Within HSE06, Cr on Hf's site in monoclinic HfO2 (P21/c) (charge +1, spin 1/2, about C1 symmetry, nucleus: O with 1 Cr at 1.83 Å and 2 Hf at 2.10 to 2.12 Å, 1.83 Å from the atom with the most spin) is found to have a site-projected net spin of p character (PAW sphere) of -0.026 electrons. Within HSE06, an arsenic-for-silicon substitution complexed with a nitrogen-for-oxygen substitution in α-quartz SiO2 (charge -1, spin 1/2, about C1 symmetry, nucleus: O with 1 Si at 1.60 Å and 1 As at 1.86 Å, 1.86 Å from the atom with the most spin) (remark: this charge is never the stable one) is found to have a site-projected net spin of p character (PAW sphere) of 0.164 electrons. Within HSE06, Zn on Al's site in α-Al2O3 (R-3c) (charge 0, spin 1/2, about C1 symmetry, nucleus: O with 4 Al at 1.86 to 1.99 Å, 2.65 Å from the atom with the most spin) is found to have a site-projected net spin of p character (PAW sphere) of 0.036 electrons.